{"compound": "beta-Ga2O3", "space_group": "C2/m", "system": "In on Ga's site, octahedral Ga site, neutral", "method": "HSE", "smallest eigenvalue of the on-site force-constant matrix of In [eV/Å²]": 15.4, "intermediate principal value of the onsite force-constant tensor Φii of the indium atom [eV/Å²]": 22.1, "In self-force constant along the stiffest principal axis [eV/Å²]": 25.2}
{"compound": "4H-SiC", "space_group": "P63mc, no. 186", "system": "In-on-C substitution (In_{C}), 4H polytype, hexagonal carbon site, q = +2, 3 unpaired spins", "method": "HSE", "remark": "its small supercell probably lowers the symmetry; from a small supercell, whose images affect the defect strongly", "smallest eigenvalue of the on-site force-constant matrix of In [eV/Å²]": 17.2, "intermediate principal value of the onsite force-constant tensor Φii of the indium atom [eV/Å²]": 17.2, "In self-force constant along the stiffest principal axis [eV/Å²]": 17.4}
{"compound": "rutile GeO2", "space_group": "P42/mnm", "system": "In on Ge's site, charge -1", "method": "GGA-PBEsol", "smallest eigenvalue of the on-site force-constant matrix of In [eV/Å²]": 16.2, "intermediate principal value of the onsite force-constant tensor Φii of the indium atom [eV/Å²]": 23.1, "In self-force constant along the stiffest principal axis [eV/Å²]": 34.0}
{"compound": "β-Si3N4", "space_group": "P63/m", "system": "In on Si's site, charge -1", "method": "GGA-PBEsol", "remark": "its small supercell probably lowers the symmetry", "smallest eigenvalue of the on-site force-constant matrix of In [eV/Å²]": 19.5, "intermediate principal value of the onsite force-constant tensor Φii of the indium atom [eV/Å²]": 23.3, "In self-force constant along the stiffest principal axis [eV/Å²]": 27.9}
{"compound": "ZnInGaO4", "space_group": "R3m", "system": "ordered model", "method": "r²SCAN", "smallest eigenvalue of the on-site force-constant matrix of In [eV/Å²]": 10.2, "intermediate principal value of the onsite force-constant tensor Φii of the indium atom [eV/Å²]": 19.5, "In self-force constant along the stiffest principal axis [eV/Å²]": 19.5}
{"compound": "diamond cubic Si", "space_group": "Fd-3m", "system": "In on Si's site, charge -1", "method": "HSE", "isotropic on-site force constant of In [eV/Å²]": 11.2}
{"compound": "alpha-Ge", "system": "In on a lattice site (In_{Ge}), q = -1", "method": "HSE", "isotropic on-site force constant of In [eV/Å²]": 10.6}
{"compound": "C", "space_group": "Fd-3m", "system": "In on C's site, charge +1, 2 unpaired electrons", "method": "r²SCAN", "remark": "rough, as its spin state depends on the k-points", "smallest eigenvalue of the on-site force-constant matrix of In [eV/Å²]": 33.8, "intermediate principal value of the onsite force-constant tensor Φii of the indium atom [eV/Å²]": 33.8, "In self-force constant along the stiffest principal axis [eV/Å²]": 48.8}
{"compound": "zinc-blende BP", "space_group": "F-43m, no. 216", "system": "In-on-B substitution (In_{B}), charge state q = 0", "method": "GGA-PBEsol", "remark": "from a small supercell, whose images affect the defect strongly", "isotropic on-site force constant of In [eV/Å²]": 19.0}
{"compound": "cubic GaP", "system": "In-on-Ga substitution (In_{Ga}), charge state q = 0", "method": "r²SCAN", "isotropic on-site force constant of In [eV/Å²]": 10.7}